Simulation summary

Formula; Space group; Method; Result; experimental value
Hf₆TlNa₂N₉; P3̄1m, trigonal; DFT (PBEsol); total magnetic moment per atom 0.0 Bohr magnetons per atom; -
V₃O₇; Pmma, orthorhombic; r2SCAN meta-GGA; E_f -2.5 eV/atom; V3O7 (C2/c): formation enthalpy -2.4127 eV/atom (298 K)